Calculated properties

MnCoAl2 [P4/mmm, tetragonal]
functional: SevenNet-l3i5 (machine-learned potential)
enthalpy of formation: -0.46 eV/atom

CuAsSe4 [C2/c]
functional: AM05
remark: doubtful: it includes the strain energy of another functional's geometry
enthalpy of formation: 0.05 eV/atom

C15 TiCo2
functional: TM
enthalpy of formation: -0.28 eV/atom

Ba2Au3 [R-3m, rhombohedral]
functional: MACE-MPA-0 (machine-learned potential)
enthalpy of formation: -0.72 eV/atom

BeZnSi2P4 [Aem2, orthorhombic]
functional: PET-MAD-S 1.6 (machine-learned potential)
enthalpy of formation: -0.39 eV/atom

Sc3RuIr2Pb3 [P-62m]
functional: DFT-r2SCAN
enthalpy of formation: -0.54 eV/atom

Na2TlBr3 [Immm, orthorhombic]
functional: DFT-PBEsol
enthalpy of formation: -1.39 eV/atom

AlGaN2 [P-3m1, trigonal]
functional: MACE-MPA-0 (machine-learned potential)
enthalpy of formation: -0.63 eV/atom

IrCoCu2Al6 [P3m1, trigonal]
functional: mBEEF
remark: doubtful: it includes the strain energy of another functional's geometry
enthalpy of formation: -0.55 eV/atom

Mg2NiCu [Fm-3m, cubic]
functional: r2SCAN-L
enthalpy of formation: -0.11 eV/atom

Mg2Zn2SSe2Te [Amm2]
functional: MACE-MPA-0 (machine-learned potential)
enthalpy of formation: -0.89 eV/atom

Cd5SnSe4Te2 [Pmm2, orthorhombic]
functional: PET-OMAD-S (machine-learned potential)
enthalpy of formation: -0.25 eV/atom

ZnPtSn [F-43m, cubic]
functional: DFT-PBEsol
enthalpy of formation: -0.45 eV/atom

Rh2Pt2Cu3 [C2/m, monoclinic]
functional: vdW-DF
remark: doubtful: it includes the strain energy of another functional's geometry
enthalpy of formation: 0.02 eV/atom

Zr4PdNi [I422, tetragonal]
functional: DFT-PBEsol
enthalpy of formation: -0.41 eV/atom

RbK2Cu3Bi2 [R-3m, rhombohedral]
functional: PET-MAD-S 1.6 (machine-learned potential)
enthalpy of formation: -0.20 eV/atom

Eu2CuAu3Sn4 [C222, orthorhombic]
functional: DFT-r2SCAN
remark: doubtful: it includes the strain energy of another functional's geometry
enthalpy of formation: -0.50 eV/atom

Zr2V4Mo2Si3Ge [C2, monoclinic]
functional: DFT-PBEsol
enthalpy of formation: -0.39 eV/atom

AuC2N3 [Cmcm, orthorhombic]
functional: LAK
remark: doubtful: it includes the strain energy of another functional's geometry
enthalpy of formation: 0.28 eV/atom

MnAg5 [Cmmm, orthorhombic]
functional: DFT-HSE06
remark: doubtful: it includes the strain energy of another functional's geometry
enthalpy of formation: -0.01 eV/atom

Mg3Hg5S7Se [P3m1, trigonal]
functional: DFT-HSE06
remark: doubtful: it includes the strain energy of another functional's geometry
enthalpy of formation: -0.71 eV/atom

Sr2Pd3Ag4 [Fmmm, orthorhombic]
functional: DFT-HSE06
enthalpy of formation: -0.43 eV/atom

Ni7Ag4 [C2/m, monoclinic]
functional: DFT-r2SCAN
enthalpy of formation: 0.23 eV/atom

Mo4Se5Te3 [P3m1]
functional: MACE-MPA-0 (machine-learned potential)
remark: doubtful: it includes the strain energy of another functional's geometry
enthalpy of formation: -0.50 eV/atom

LiBaSrO6At [F-43m, cubic]
functional: DFT-r2SCAN
enthalpy of formation: -1.96 eV/atom

PdRu8 [I4/mmm, tetragonal]
functional: r2SCAN+SOC
enthalpy of formation: 0.13 eV/atom

Ni3Te4 [C2/m, monoclinic]
functional: DFT (LDA)
remark: doubtful: it includes the strain energy of another functional's geometry
enthalpy of formation: -0.24 eV/atom

CaMgSi2P4 [I-4, tetragonal]
functional: r2SCAN+D3(BJ)
remark: doubtful: it includes the strain energy of another functional's geometry
enthalpy of formation: -0.62 eV/atom

NbMo2O6 [P42/mnm]
functional: DFT-PBEsol
enthalpy of formation: -2.22 eV/atom

Hf5MoCu2 [I4/mmm, tetragonal]
functional: DFT-PBEsol
enthalpy of formation: -0.02 eV/atom

Co6TaSi4 [P-6m2, hexagonal]
functional: PET-OMat-S (machine-learned potential)
enthalpy of formation: -0.52 eV/atom

Ag2SnSTe2 [P3m1, trigonal]
functional: DFT (LDA)
remark: doubtful: it includes the strain energy of another functional's geometry
enthalpy of formation: -0.13 eV/atom